Calculated properties

formula  symmetry  theory  result
RbIn3Cr2O8(OH)6  R-3m  DFT (r2SCAN)  Bader volume averaged over Rb sites 23.4 Å³; Bader volume averaged over In sites 11.5 Å³; Bader volume averaged over Cr sites 7.3 Å³; Bader volume averaged over O sites 16.7 Å³; Bader volume averaged over H sites 2.2 Å³
C5H4MnN2O5  P21  r2SCAN+rVV10  Bader volume averaged over Mn sites 10.0 Å³; Bader volume averaged over C sites 7.5 Å³; Bader volume averaged over O sites 16.5 Å³; Bader volume averaged over N sites 14.0 Å³; Bader volume averaged over H sites 2.9 Å³
Sr2ScGaSe5  Cmc21  r2SCAN+rVV10  Bader volume averaged over Sr sites 19.1 Å³; Bader volume averaged over Sc sites 10.9 Å³; Bader volume averaged over Ga sites 14.0 Å³; Bader volume averaged over Se sites 33.4 Å³
Hf3RhIrCuAl3  P-6  DFT (r2SCAN)  Bader volume averaged over Hf sites 13.7 Å³; Bader volume averaged over Rh sites 25.1 Å³; Bader volume averaged over Ir sites 28.4 Å³; Bader volume averaged over Cu sites 23.8 Å³; Bader volume averaged over Al sites 10.4 Å³